First-principles data

r²SCAN with HSE06 band edges gives a Sn/InAs(110) Schottky junction (remark: this method failed a lab check: a barrier's change between two contacts on one III–V crystal; this method failed a lab check: a barrier's change between two nitrides or other such compounds on Si or Ge) an n-type Schottky barrier of -0.393 eV and a p-type Schottky barrier of 0.643 eV.
r²SCAN+rVV10 with HSE06 band edges predicts that the Cu(111)/β-gallia-structured Ga2O3(010) interface has an n-type Schottky barrier of 1.36 eV. When Cu on Ga2O3 (β) is measured, the Schottky barrier for electrons is 0.98 eV (6e+16 carriers per cm³, n-type, plain Schottky diode, ideality factor 1.05, I-V).
r²SCAN+rVV10 with HSE06 band edges gives I41md NbAs(103) on Fm-3m Mg2Sn(111), fit 2 (remark: this method failed a lab check: a barrier's change between two metals on one substrate) an n-type Schottky barrier of 0.129 eV and a p-type Schottky barrier of -0.0875 eV.
r²SCAN+rVV10 with HSE06 band edges gives K(110) (Im-3m)/CdSe(11-20) (P63mc) (remark: this method failed a lab check: a barrier's change between two metals on one substrate) an n-type Schottky barrier of -0.578 eV and a p-type Schottky barrier of 2.04 eV.
r²SCAN+rVV10 with HSE06 band edges gives Cu(100) (Fm-3m)/Bi2MgO6(100) (P42/mnm) (remark: this method failed a lab check: a barrier's change between two metals on one substrate) an n-type Schottky barrier of -1.04 eV and a p-type Schottky barrier of 2.11 eV.
r²SCAN+rVV10 with HSE06 band edges gives Cu(001) on TiO2(110) (brookite structure) an n-type Schottky barrier of 0.381 eV.
r²SCAN+rVV10 with HSE06 band edges gives the Sn(100)/polar orthorhombic hafnia-structured HfO2(210) interface an n-type Schottky barrier of 2.45 eV.
r²SCAN+rVV10 with HSE06 band edges predicts that the CuZn(110)/polar orthorhombic hafnia-structured HfO2(210) interface has an n-type Schottky barrier of 2.55 eV.
r²SCAN with HSE06 band edges gives Ga on Cd2SeTe(110) (remark: this method failed a lab check: a barrier's change between two contacts on one III–V crystal; this method failed a lab check: a barrier's change between two nitrides or other such compounds on Si or Ge) an n-type Schottky barrier of -0.0600 eV and a p-type Schottky barrier of 1.16 eV.
r²SCAN+rVV10 with HSE06 band edges predicts that Nb5Si3(100) (I4/mcm)/ZrO2(001) (P42/nmc) (remark: this method failed a lab check: a barrier's change between two metals on one substrate) has an n-type Schottky barrier of 1.39 eV and a p-type Schottky barrier of 4.30 eV.
r²SCAN+rVV10 with HSE06 band edges predicts that NdCd(110) (Pm-3m)/Al2O3(100) (C2/m) (remark: this method failed a lab check: a barrier's change between two metals on one substrate; 4f levels left out) has an n-type Schottky barrier of 1.51 eV and a p-type Schottky barrier of 5.13 eV.
r²SCAN+rVV10 with HSE06 band edges predicts that Ag(111) on Ga2O3(010) (β-gallia structure) has an n-type Schottky barrier of 1.49 eV.